Calculated properties

According to r2SCAN+rVV10, a neutral Ba vacancy (VBa) in Ba2ZrTiO6 [#225] (supercell size: 40 atoms) (remark: doubtful: the moment doesn't fit the electron count, so bands are partly filled on this k-mesh) has a net spin magnetization integrated over the cell of 0.700 Bohr magnetons and a largest local spin magnetic moment μ_spin of 0.036 Bohr magnetons.
At the mBJ level, Cd substituting for Ag in KAg2SbS4 [I-42m] (1 in 8) (remark: doubtful: the moment doesn't fit the electron count, so bands are partly filled on this k-mesh) shows a net spin magnetization integrated over the cell of 0.748 Bohr magnetons and a largest local spin magnetic moment μ_spin of 0.033 Bohr magnetons.
At the DFT (LDA) level, Br-site S (SBr) in Na4PBr [#166] (1-in-4 replacement) (remark: doubtful) shows a net spin magnetization integrated over the cell of 0.000 Bohr magnetons and a largest local spin magnetic moment μ_spin of 0.000 Bohr magnetons.
According to DFT-PBEsol, Ni substituting for Zn in MgCdZnO3 [Cm] (1 in 6) has a net spin magnetization integrated over the cell of 2.074 Bohr magnetons and a largest local spin magnetic moment μ_spin of 1.556 Bohr magnetons.
According to DFT (LDA), O-site N (NO) (site 4 of 6) in ordered Mg0.5Zn0.5O [#156] (5.56% N substitution) (remark: doubtful: the moment doesn't fit the electron count, so bands are partly filled on this k-mesh) has a net spin magnetization integrated over the cell of 0.839 Bohr magnetons and a largest local spin magnetic moment μ_spin of 0.392 Bohr magnetons.
According to r2SCAN+D3(BJ), S-site Cl (ClS) in ordered GaSe0.5S0.5 [#186] (12.5% Cl doping, -1.5% biaxial strain in the (0001) plane) (remark: doubtful: the moment doesn't fit the electron count, so bands are partly filled on this k-mesh) has a net spin magnetization integrated over the cell of 0.778 Bohr magnetons and a largest local spin magnetic moment μ_spin of 0.046 Bohr magnetons.
At the DFT-PBE level, the neutral O self-interstitial (O_i) in Mn2NiO3 [#164] (supercell size: 48 atoms) shows a net spin magnetization integrated over the cell of 2 Bohr magnetons.
At the DFT-PBE level, a neutral Ga vacancy in In3GaAs4 [P-43m] (32-atom cell) (remark: doubtful) shows a net spin magnetization integrated over the cell of 0.272 Bohr magnetons and a largest local spin magnetic moment μ_spin of 0.013 Bohr magnetons.
At the DFT (LDA) level, Ga-site Pb (PbGa) (next to 1 In and 3 Se) in In2Ga2SSe3 [#156] (+1% biaxial strain in the (0001) plane (indexed on the ordered cell), 1 in 8) (remark: doubtful: the moment doesn't fit the electron count, so bands are partly filled on this k-mesh) shows a net spin magnetization integrated over the cell of 0.555 Bohr magnetons and a largest local spin magnetic moment μ_spin of 0.123 Bohr magnetons.
According to DFT-PBEsol, a neutral Ti vacancy (VTi) in half-Heusler TiCoSb (supercell size: 24 atoms) (remark: doubtful) has a net spin magnetization integrated over the cell of 2 Bohr magnetons.
At the DFT-r2SCAN level, Si-site Ga (GaSi) in 3C-SiC (1-in-16 replacement) (remark: doubtful) shows a net spin magnetization integrated over the cell of 0.003 Bohr magnetons and a largest local spin magnetic moment μ_spin of 0.000 Bohr magnetons.
At the DFT-PBEsol level, O-site N (NO) in CeRuPO [#129] (25% N substitution) (remark: doubtful) shows a net spin magnetization integrated over the cell of 1.317 Bohr magnetons.
At the DFT-PBEsol level, O-site N (NO) in WO3 [#221] (1-in-24 replacement) shows a net spin magnetization integrated over the cell of 1 Bohr magnetons and a largest local spin magnetic moment μ_spin of 0.464 Bohr magnetons.
According to DFT (LDA), a neutral Sc vacancy in ScAlN2 [C2/m] (32-atom cell) (remark: doubtful) has a net spin magnetization integrated over the cell of 0.079 Bohr magnetons and a largest local spin magnetic moment μ_spin of 0.034 Bohr magnetons.
At the DFT-PBEsol level, a neutral F vacancy in LiF [Fm-3m] (54-atom cell) shows a net spin magnetization integrated over the cell of 1 Bohr magnetons and a largest local spin magnetic moment μ_spin of 0.135 Bohr magnetons.
According to DFT-PBE, a neutral N vacancy (next to 2 Al, 2 In and 2 Sc) in Sc2InAl2N5 [Cm] (30-atom cell) (remark: doubtful) has a net spin magnetization integrated over the cell of 0.443 Bohr magnetons and a largest local spin magnetic moment μ_spin of 0.027 Bohr magnetons.